Q: What does ωB97M-V/SMD//B3LYP-D4 give for the second transition state in the aqueous cleavage of the Si-Cl bond of Si(SiH3)3-Cl (a cluster model of silicon after a halogen's etch) by water (2 further explicit waters, in pure water, associative path; at this point: Si-Cl breaks and H transfer)?
A: The bond order (Wiberg) of the Si–Cl linkage to the departing fragment is 0.23, the net atomic charge of the silicon centre from intrinsic atomic orbitals is 0.39 e and the IAO charge on the leaving Cl is -0.71 e.